Computed values

Within r2SCAN+rVV10 with HSE06 band edges, Ni3C(10-14) (R-3c) on Li3Sb(110) (Fm-3m) (remark: this method failed a lab check: a barrier's change between two metals on one substrate) is found to have a ΦBn of 0.584 eV and a ΦBp of 0.445 eV. Ag(111) (Fm-3m) on Gd2Sn2O7(110) (Fd-3m) was studied in r2SCAN+rVV10 with HSE06 band edges (remark: this method failed a lab check: a barrier's change between two metals on one substrate; 4f levels left out), where its ΦBn equals 1.74 eV and its ΦBp equals 2.81 eV.